Formula & Case & Functional & qB(reacting Ru, TS) from Bader charge analysis [e] & qB(reacting C, TS) from Bader charge analysis [e] & qB(reacting H, TS) from Bader charge analysis [e] \\
\hline
bare Ru(0001) slab & reaction Ru(EtCp)2 → C14H17Ru* + H* (by C-H scission; Ru(EtCp)2 = bis(ethylcyclopentadienyl)ruthenium) at a full inhibitor layer of acetylacetone (enol) (bound by Hacac → C5H7O2* + ½ H2; 2.5 per nm²), less one molecule per cell,, 1.57 nm² surface unit cell & r2SCAN+rVV10 & 0.09 & -0.25 & 0.00 \\